First-principles data

| Compound | Symmetry | Theory | Result |
|---|---|---|---|
| monoclinic Ac2ScVO6 | No. 14 | r2SCAN+U | n(Sc 3d) per atom summed over filled states 1.2; DOS-weighted average of E − E_VBM over occupied Sc 3d states -4.30 eV; n(Ac 6d) per atom summed over filled states 1.1; DOS-weighted average of E − E_VBM over occupied Ac 6d states -4.25 eV; n(Ac 5f) per atom summed over filled states 0.4; DOS-weighted average of E − E_VBM over occupied Ac 5f states -3.70 eV |
| tetragonal YRh4ZnIn2 | No. 123 | DFT-r2SCAN | n(In 5s) per atom summed over filled states 1.1; In 5s-band center vs. EF (occupied states) -6.44 eV; n(In 5p) per atom summed over filled states 2.1; In 5p-band center vs. EF (occupied states) -3.32 eV |
| LaPd15Bi4 | P4/mmm | DFT-r2SCAN | n(La 5d) per atom summed over filled states 2.2; La 5d-band center vs. EF (occupied states) -3.17 eV; n(La 4f) per atom summed over filled states 0.3; La 4f-band center vs. EF (occupied states) -2.57 eV; n(Pd 4d) per atom summed over filled states 9.3; Pd 4d-band center vs. EF (occupied states) -2.88 eV |
| monoclinic Sr2YUO6 | No. 14 | r2SCAN+U | n(O 2p) per atom summed over filled states 4.9; DOS-weighted average of E − E_VBM over occupied O 2p states -2.84 eV |
| orthorhombic NiIn3 | No. 62 | DFT-r2SCAN | n(Ni 3d) per atom summed over filled states 8.9; Ni 3d-band center vs. EF (occupied states) -1.98 eV; n(In 5s) per atom summed over filled states 1.1; In 5s-band center vs. EF (occupied states) -5.50 eV; n(In 5p) per atom summed over filled states 2.0; In 5p-band center vs. EF (occupied states) -3.84 eV |
| C18H9F4N3O4 | P-1 | r2SCAN+rVV10 | n(N 2p) per atom summed over filled states 2.9; DOS-weighted average of E − E_VBM over occupied N 2p states -5.30 eV; n(F 2p) per atom summed over filled states 5.2; DOS-weighted average of E − E_VBM over occupied F 2p states -6.09 eV |
| tetragonal TlYCu2F8 | No. 97 | r2SCAN+U | n(Cu 3d) per atom summed over filled states 9.1; DOS-weighted average of E − E_VBM over occupied Cu 3d states -3.52 eV; n(F 2p) per atom summed over filled states 5.6; DOS-weighted average of E − E_VBM over occupied F 2p states -3.33 eV |
| C21H30AgF6Sb | R3 | r2SCAN+rVV10 | n(Sb 5p) per atom summed over filled states 0.8; DOS-weighted average of E − E_VBM over occupied Sb 5p states -6.30 eV; n(H 1s) per atom summed over filled states 0.7; DOS-weighted average of E − E_VBM over occupied H 1s states -4.65 eV; n(F 2p) per atom summed over filled states 5.6; DOS-weighted average of E − E_VBM over occupied F 2p states -4.21 eV |